gas-phase reaction Zr(NH2)2(NMe2)2 → Zr(NH2)(NMe2)2 + NH2; CCSD(T)//PBE0-D3(BJ) (remark: not checked against measurements); bond dissociation enthalpy at 298 K: 410.1 kJ/mol
gas-phase reaction Cu(acac)(SMe2) → Cu(acac) + Me2S, acac: acetylacetonato; ωB97M-V//PBE0-D3(BJ) (remark: this method missed its lab check); bond dissociation enthalpy at 298 K: 120.0 kJ/mol; reaction Gibbs energy, Δ_rG, at T = 298 K and p = 1 bar: 75 kJ/mol; reaction Gibbs energy, Δ_rG, at T = 500 K and p = 1 bar: 43 kJ/mol; reaction Gibbs energy, Δ_rG, at T = 700 K and p = 1 bar: 10 kJ/mol